formula, space group, method, remark, result
LaPd5InP2, P4/mmm, r2SCAN meta-GGA, -, mean La Bader volume 19.4 Å³; mean Pd Bader volume 16.9 Å³; mean In Bader volume 15.7 Å³; mean P Bader volume 16.0 Å³
Ge3 Pd4 Sb1 Sr2, "P4̄m2, #115", r2SCAN meta-GGA, -, C11 131 GPa; C12 52.3 GPa; C13 82.6 GPa; C33 122 GPa; C44 34.7 GPa; C66 22.4 GPa
La2 Mn2 O7 Sr1, "I4/mmm, #139", r2SCAN+U, -, free-carrier plasma energy without interband screening 2.26 eV; unscreened plasma energy (minimum over polarisation directions) 0.24 eV; lowest-energy plasmon 11.76 eV; solar absorptivity of the opaque material 76 %; visible light transmission (VLT) through a 10 nm film 83 %; hyperbolic spectral bandwidth Δ(ħω) 0.65 eV
Cu1 Ga2 La1 Rh1, "P4/nmm, #129", r2SCAN meta-GGA, "metallic, and in good metals electrons carry most of the heat", Pugh's ratio B/G 2.31; speed of sound (longitudinal) 4.50 km/s; transverse wave speed cT 2.36 km/s; average sound velocity 2.64 km/s; θD 297 K; minimum lattice thermal conductivity 0.73 W/(m K)
O9 P3 Pm1, "Cc, #9", HSE06 hybrid DFT, 4f levels left out, calculated energy band gap 7.52 eV
CaYPd4Ge2, P-6m2, r2SCAN meta-GGA, -, hyperbolic spectral bandwidth Δ(ħω) 0.00 eV; mean imaginary part of the interband dielectric function from 800 to 2500 nm 16
ordered K₀.₅Li₀.₅NpTe₂, "Cmcm, #63", r2SCAN+rVV10, -, site-resolved magnetic moment (Np) 3.85 μ_B
Cl8 Hg2 Pd1 Rb2, "C2/m, #12", r2SCAN+rVV10, -, 3p orbital population per Cl atom (occupied states) 5.5; band center ε_3p − E_VBM of occupied Cl states -2.47 eV
Ag2 Cu15 La2, "R3̄m, #166", r2SCAN meta-GGA, -, partial DOS of La 5d states at EF per eV and La atom 1.46; partial DOS of La 4f states at EF per eV and La atom 0.085; partial DOS of Cu 3d states at EF per eV and Cu atom 0.14; partial DOS of Ag 4d states at EF per eV and Ag atom 0.061
Cs1 Ge1 I4 Tl1, "I4mm, #107", r2SCAN+rVV10, -, shortest Ge–I bond length 2.81 Å; shortest Tl–I bond length 3.37 Å; shortest Cs–I bond length 3.64 Å
Rb2LiAlAs2, Ibam, r2SCAN+rVV10, -, Vzz at the As nucleus -6.68 ×10²¹ V/m²; η of the EFG at As 0.02; As quadrupolar coupling magnitude 50.3 MHz; highest ν_NQR(As) 25.1 MHz
sodium pentafluorotellurate(IV), "Pnma, #62", r2SCAN shifted to the HSE06 gap, -, refractive index along the a axis at 589 nm 1.56; refractive index at 589 nm for light polarized along b 1.56; refractive index at 589 nm for light polarized along c 1.47